Simulation summary

* ScMgSi [P4/nmm]: r2SCAN net magnetization 0.0 μB/atom
* K2Na3AuO4 [C2/m, monoclinic]: r2SCAN+rVV10 net magnetization 0.0 μB/atom
* Si2O3F2 [I2_13, cubic]: PBE net magnetization 0.0 μB/atom
* Y4Cu3Al5 [Amm2, orthorhombic]: r2SCAN net magnetization 0.0 μB/atom
* Na2SrHgP2 [Pmc21]: r2SCAN+rVV10 net magnetization 0.0 μB/atom
* CsNiCrBr6 [F-43m, cubic]: r2SCAN+U net magnetization 0.6 μB/atom
* Mg3V2O5 [C2/m, monoclinic]: r2SCAN+U net magnetization 0.0 μB/atom
* KEuO2 [R-3m, rhombohedral]: r2SCAN (remark: the magnetic order is undecided) net magnetization 1.5 μB/atom
* CsLi2LaAs2 [P-3m1, trigonal]: r2SCAN net magnetization 0.0 μB/atom
* LaPaN3 [C2/m, monoclinic]: r2SCAN net magnetization 0.0 μB/atom
* HgAu2O4 [I41/a]: r2SCAN net magnetization 0.0 μB/atom
* CaFeF5 [C2/c]: PBE net magnetization 0.0 μB/atom
* Ra2BiTaO6 [P3m1]: HSE06 net magnetization 0.0 μB/atom
* CrGe3Te2 [R-3m]: r2SCAN+rVV10 (remark: the magnetic order is undecided) net magnetization 0.5 μB/atom
* TiH [Fm-3m]: PBE net magnetization 0.0 μB/atom
* V2GaB [Cmcm]: r2SCAN (remark: the magnetic order is undecided) net magnetization 0.0 μB/atom
* CuMnFeO4 [Imma]: r2SCAN net magnetization 0.0 μB/atom
* NbFeB [I4_1/amd, tetragonal]: r2SCAN net magnetization 0.7 μB/atom
* TlICl4 [Imma, orthorhombic]: r2SCAN net magnetization 0.0 μB/atom
* BaBe4O5 [C2]: r2SCANh net magnetization 0.0 μB/atom
* SrCu2Se2 [Pnnm, orthorhombic]: HSE06+D3 net magnetization 0.0 μB/atom
* SrMg(CO3)2 [R-3c, rhombohedral]: r2SCAN net magnetization 0.0 μB/atom
* CsKCoO3 [Ama2, orthorhombic]: r2SCAN+U net magnetization 0.0 μB/atom
* NO3Br [Cmc2_1, orthorhombic]: vdW-DF2 net magnetization 0.0 μB/atom